Simulation summary

Compound	Space group	Case	Method	Remark	Surface energy [J/m2]
(100)-oriented orthorhombic Cu4GaTi3Ru4O24 surface	Immm	-	DFT (r2SCAN)	-	0.80
(010)-oriented monoclinic AgCdIn2V3O12 surface	C2/c	-	DFT (r2SCAN)	-	0.69
cubic Ti3Ir2AlO (titanium iridium aluminum oxide)	Fd-3m	(311) facet	DFT (PBEsol)	-	2.51
(101)-oriented tetragonal In-Pb-Bi compound In4PbBi3 surface	I4/mcm	-	r²SCAN+rVV10	perhaps lowered by a distortion	0.48
cubic Co3Si (cobalt silicide)	Fm-3m	(331) facet	DFT (r2SCAN)	-	2.28
Pt5Cu	I4/mmm	(116) surface	DFT (PBEsol)	-	1.82
(100)-oriented double perovskite strontium aluminum tantalate surface	-	-	DFT (r2SCAN)	-	1.43
cubic K2Pb2O3 (potassium lead oxide)	I2_13	(110) facet	DFT (r2SCAN)	-	0.51
(0001)-oriented rhombohedral Ba-Pd compound Ba6Pd5 surface	R-3	-	DFT (r2SCAN)	perhaps lowered by a distortion	0.30
SrBr2	Pa-3	(311) surface	r²SCAN+rVV10	perhaps lowered by a distortion	0.36
orthorhombic Ca3Sn2O7 (calcium tin oxide)	Amm2	(142) facet	DFT (r2SCAN)	-	1.22
Sc4InN3	P63/mmc	(10-10) surface	DFT (r2SCAN)	-	1.47
tetragonal ZrSb2 (zirconium diantimonide)	I4/mcm	(112) facet	DFT (PBEsol)	-	1.10
(10-12)-oriented hexagonal Ba-Pt-Ga compound BaPtGa surface	P-6m2	-	DFT (r2SCAN)	-	0.72
(112)-oriented orthorhombic Sr-Ca-Cu-Al compound SrCaCu2Al surface	Imm2	-	DFT (r2SCAN)	-	0.78
orthorhombic Hf3O (hafnium oxide)	Cmmm	(010) facet	DFT (r2SCAN)	-	1.95